* bare NiSi(010), in the setting Pnma, whose b is the shortest axis, surface Ni atom (bonded to 5 Si, and to Al of the adsorbate; 0.2 Å below the adsorbate-free surface's top heavy atom) beside intact adsorbed AlMe2(OiPr), coverage 0.44 per nm²: r2SCAN ΔSCF on r2SCAN+rVV10 geometries (remark: its lab check passed, but had no case like this; the thin slab distorts; the surface is metastable, as it has a lower form; at best metastable, as a reacted form is lower) core-level Ni 2p3/2 binding-energy shift (relative to the substrate's own line) -0.26 eV, initial-state part of the Ni 2p3/2 shift (relative to the substrate's own line) -0.34 eV, final-state (screening) part of the Ni 2p3/2 shift (relative to the substrate's own line) 0.08 eV